DFT results

Q: What does r2SCAN+rVV10 give for the (1 0 1) surface of zinc beryllium telluride ZnBeTe₂ [#122] (a half-occupied layer of Te termination above Zn)?
A: The position of filled surface states above the valence band edge is 0.64 eV, the lowest empty surface level below the bottom of the conduction band is 0.25 eV and the isotropic surface stress f (tensile positive) is 0.1 N/m.

Q: What does r²SCAN give for the (010) surface of Sr2LaTa3O11 [Immm] (ending in half a plane of O over half a plane of O and Sr2LaTa3O3)?
A: The position of filled surface states above the valence band edge is 0.66 eV, the lowest empty surface level below the bottom of the conduction band is 0.68 eV and the isotropic surface stress f (tensile positive) is 0.6 N/m.

Task: estimate the r2SCAN+rVV10 result for the C₁₂H₈MnN₄S₂(0 0 1) surface [#15] (S termination above C and H).
Answer: position of filled surface states above the valence band edge 0.20 eV and isotropic surface stress f (tensile positive) 0.0 N/m

Task: estimate the r²SCAN result for the (1 1 0) surface of strontium tantalum oxide Sr₃Ta₂O₈ [#15] (SrO₂ termination above O).
Answer: position of filled surface states above the valence band edge 0.15 eV, lowest empty surface level below the bottom of the conduction band 0.46 eV and isotropic surface stress f (tensile positive) 0.0 N/m